r2SCAN+rVV10 gives the reaction Si-OH + HBr → Si-Br + H2O of one molecule with one Si-OH bond in amorphous SiO2 with one OH group per six Si atoms (Si36O75H6 model) (at one 1.61 Å bond picked as typical, with the attacked Si bonded to 4 O, and the leaving O to 1 H and 1 Si at an angle of 120° to the bond, in the product) (remark: the glass is a bond-switching model) a Bader charge on the attacked Si atom of 3.15 e and a QTAIM charge of the molecule's Br atom of -0.68 e.
r2SCAN+rVV10 predicts that the reaction Si-C + HCl → Si-Cl + H-C of one molecule with one Si-C bond in amorphous SiC:H with a hydrogen content of 42 at.% (simulation cell Si40C44H60) (representative Si–C bond of 1.88 Å, attacked Si 4-coordinated by C, leaving C bonded to 2 H and 2 Si at 107°, 108° and 111° to the bond, transition state) (remark: the glass is a bond-switching model) has a Bader charge on the attacked Si atom of 2.55 e, a net Bader charge on the departing C of -0.77 e, a QTAIM charge of the molecule's Cl atom of -0.70 e and a Bader charge of the transferred hydrogen of -0.02 e.
r2SCAN+rVV10 predicts that the reaction Si-O + H2 → Si-H + H-O of one molecule with one Si-O bond in MgSiO3 with an amorphous structure (one 1.56 Å Si–O bond chosen for a low transition state, attacked Si bonded to 4 O, leaving O bonded to 1 Si and 1 Mg at 144° to the bond, with the molecule alongside before reaction) (remark: a learned potential made the glass) has a Bader charge on the attacked Si atom of 3.24 e, a net Bader charge on the departing O of -1.60 e, a q_Bader(attacking H of the molecule) of -0.04 e and a Bader charge of the transferred hydrogen of 0.03 e.